DFT results

r²SCAN gives Sn2ZrBa3O9 in P-3m1, no. 164 an E_form of -2.9 eV atom⁻¹.
LDA predicts that double perovskite InBa2SbO6 has an E_form of -2.5 eV atom⁻¹.
AM05 predicts that ordered LaSb0.2P0.8 in Immm, no. 71 (remark: doubtful: it includes the strain energy of another functional's geometry) has an E_form of -1.4 eV atom⁻¹.
vdW-DF3-opt2 gives ordered Hf0.5Ti1.5Ge in I4mm, no. 107 an E_form of -0.6 eV atom⁻¹.
PBEsol predicts that GaHf2P in P6_3/mmc, no. 194 has an E_form of -0.9 eV atom⁻¹.
HSE06 predicts that ordered Mg1.5Zn0.5GeO4 in R-3m, no. 166 has an E_form of -2.3 eV atom⁻¹.
SOGGA predicts that ScSbTe in P4/nmm, no. 129 has an E_form of -0.8 eV atom⁻¹.
vdW-DF-cx predicts that GaCuMg6 in I4/mmm, no. 139 (remark: doubtful: it includes the strain energy of another functional's geometry) has an E_form of 0.0 eV atom⁻¹.